Computed values

With DFT-HSE06, we obtain for tetragonal Ca₃Ag₂Sn (#123) (keeping the Ca₃Ag₂Ga lattice) a bulk modulus of 44 GPa.
Calculations on tetragonal PrScOS₂ (#129) with MACE-MPA-0 (machine-learned potential) yield a bulk modulus of 76 GPa.
Calculations on tetragonal PdAuSi₄ (#123) with PET-OMat-S (machine-learned potential) (remark: doubtful: the cell is unstable against strain in DFT) yield a bulk modulus of 125 GPa.
With SevenNet-l3i5 (machine-learned potential), we obtain for monoclinic Ga₂Al₃N₅ (#12) a bulk modulus of 241 GPa.
With DFT-r2SCAN, we obtain for cubic CoAg₃ (#221) a bulk modulus of 111 GPa.
Calculations on rhombohedral PtCuSn₆ (#148) (keeping the PtAgSn₆ lattice) with DFT-PBEsol yield a bulk modulus of 54 GPa.
Calculations on Ba2CaSb2 (P-3m1) (on the lattice of Ba2SrSb2) with DFT-r2SCAN yield a bulk modulus of 25 GPa.
With rev-vdW-DF2, we obtain for trigonal In₂TeSe (#156) a bulk modulus of 24 GPa.
With PET-OMAD-S+D3(BJ) (machine-learned potential), we obtain for Zr4SnS7Se3 (P3m1) a bulk modulus of 47 GPa.
Calculations on trigonal CdBi₂O₆ (#162) with DFT-PBEsol yield a bulk modulus of 102 GPa.
Calculations on tetragonal CoPt₂Cu (#123) with DFT-PBEsol yield a bulk modulus of 239 GPa.
With PET-OMat-S (machine-learned potential), we obtain for rhombohedral NaGeP (#160) a bulk modulus of 38 GPa.